Simulation summary

Formula	Space group	Theory	Result
Ni3Cu2Al2	C2/m, monoclinic	r2SCAN meta-GGA	product of resistivity and electron mean free path along the least favourable axis 12.7 ×10⁻¹⁶ Ω m²
Li2FeGeO4	Pmn2_1, orthorhombic	r²SCAN+U shifted to the HSE06 gap	long-wavelength limit of the optical refractive index n∞ 1.77; ε∞ 3.15; n at 589 nm 1.81; double refraction at long wavelengths 0.011; Δn(589 nm) 0.012; Abbe number (νd) 33
maxwellite-type NaFe(SO4)F	-	HSE06 hybrid DFT	largest sphere-integrated Fe moment magnitude 3.41 Bohr magnetons
K2MoCl2F4	C2/m, monoclinic	r²SCAN+U	K 3p orbital occupancy per atom 6.0; centre of gravity of the occupied K 3p states with respect to the top of the valence band -11.85 eV; Mo 4d orbital occupancy per atom 3.6; centre of gravity of the occupied Mo 4d states with respect to the top of the valence band -3.63 eV; Cl 3p orbital occupancy per atom 5.6; centre of gravity of the occupied Cl 3p states with respect to the top of the valence band -1.85 eV
RbMnPaO5	Cc	r²SCAN+U	electron effective mass m* 4.80 m_e
CaZrCl6	C2/m, monoclinic	r²SCAN+rVV10	Zr quadrupolar coupling magnitude 4.94 MHz; frequency of the uppermost Zr NQR line 1.47 MHz
LiGaCr4O8	F-43m, cubic	HSE06 hybrid DFT	computed smallest direct gap 4.41 eV
Y2ZnGa	Fm-3m, cubic	r2SCAN meta-GGA	Ga 4p orbital occupancy per atom 2.6; occupied Ga 4p band center relative to the Fermi level -1.87 eV
Ca2AuSb	P4/mmm, tetragonal	r²SCAN+rVV10	reflectivity at 450 nm 45 %; reflectivity at 550 nm 52 %; reflectivity at 633 nm 66 %; reflectivity at 650 nm 67 %
Zr3Fe2Zn3	P-62m, hexagonal	r2SCAN meta-GGA	Vzz at the Zn nucleus 4.38 ×10²¹ V/m²; EFG asymmetry parameter η at the Zn site 0.92; Zn quadrupolar coupling magnitude 12.9 MHz; frequency of the uppermost Zn NQR line 3.46 MHz
C22H20Mn2N4O12P2	P-1	r²SCAN+rVV10	elastic stiffness constant C45 1.5 GPa; elastic stiffness constant C46 -1.0 GPa; elastic stiffness constant C56 0.3 GPa
MnCuSb2	P-3m1, trigonal	r2SCAN meta-GGA	density of states at the Fermi level with spin-orbit coupling 0.39 per eV per atom
Mn2AlSi	Pmmm, orthorhombic	r2SCAN meta-GGA	reflectivity at 450 nm 51 %; reflectivity at 550 nm 51 %; reflectivity at 633 nm 52 %; reflectivity at 650 nm 53 %
Li5TlO4	P4_2/nmc, tetragonal	r²SCAN shifted to the HSE06 gap	n⊥c (λ = 589 nm) 1.96; refractive index n in the crystallographic c direction at λ = 589 nm 1.95
In12Ga6Ge	R-3, rhombohedral	r2SCAN meta-GGA	dNN(Ga–Ge) 2.72 Å; dNN(In–Ga) 2.82 Å
KLiWF6	C2/c, monoclinic	r²SCAN+U	E_form -2.94 eV per atom